Simulation summary

1. single adatom of Nb on a one-layer-thick MoTe2 sheet: r2SCAN+rVV10 (remark: the program warned about an electronic state) shortest distance to an Te atom at the transition state of the lowest-barrier hop 2.72 angstrom, hTS of the easiest hop (zero at the clean surface's outermost atom) 2.05 angstrom, q_Bader(TS), lowest-barrier hop 0.50 e, absolute value of the Hirshfeld-projected spin moment on the adatom, easiest-hop TS 3.66 μ_B